Simulation summary

compound & space group & method & energy of formation [eV per atom] \\
\hline
Ag$_2$Mo$_2$O$_7$ & P$\bar{1}$ & r2SCAN meta-GGA & -1.60 \\
Be$_7$ZnSn$_8$Sb$_{16}$ & I$\bar{4}$ & r2SCAN meta-GGA & -0.04 \\
K$_2$AgAs & Cmcm & r2SCAN meta-GGA & -0.51 \\
Sc2BiTe & R-3m & r2SCAN meta-GGA & -1.07 \\